Calculated properties

DFT (LDA) gives rutile TiO2 with 2 Y for Ti and 1 Mo for Ti in 8 formula units (lowest arrangement found, stress-free, space group Imm2, the ideal rutile cell's axes a ≤ b, single domain at 0 K and fixed strain) (remark: the same calculation in r2SCAN+rVV10 missed its lab check; the cell is polar, so this may be a frozen ferroelectric's response; undoped rutile TiO2 comes out much too soft) a dielectric constant along b between fields of ±1 MV/cm of 38.1, a b-axis induced polarization at E = 1 MV/cm (stiffer bias polarity) of 3.26 μC/cm2, an energy storage density at 1 MV/cm along b, in the stiffer direction of 1.61 J/cm³, a P_ind along b at 1 MV/cm (softer field polarity) of 3.31 μC/cm2 and a b-axis energy storage density (ESD) at 1 MV/cm in the softer sense of 1.65 J/cm³.

DFT (PBEsol) predicts that CaTiO3 (perovskite, 8 f.u. cell, 1 Mg in place of Ca) (stress-free, space group Pm, pseudocubic axes a ≤ b ≤ c, single domain at 0 K and fixed strain) (remark: the same calculation in r2SCAN+rVV10 missed its lab check; the cell is polar, so this may be a frozen ferroelectric's response; r2SCAN+rVV10 overestimates undoped CaTiO3's permittivity) has a dielectric constant along b between fields of ±1 MV/cm of 160, a field-induced polarization along b at 1 MV/cm of 14.11 μC/cm2 and a Wst (1 MV/cm, E ∥ b) of 5.99 J/cm³.